iridium (111) surface with adsorbed O from an O₂ exposure of 10 × 10⁻⁶ Torr·s at 450 K by the mean of r2SCAN and BEEF-vdW => E_ads of the last O atoms -1.26 eV, average E_ads of O -1.45 eV
platinum (111) surface with adsorbed O from an O₂ exposure of 100 × 10⁻⁶ Torr·s at 300 K by PET-MAD (a learned potential) => E_ads of the last O atoms -0.794 eV, average E_ads of O -1.52 eV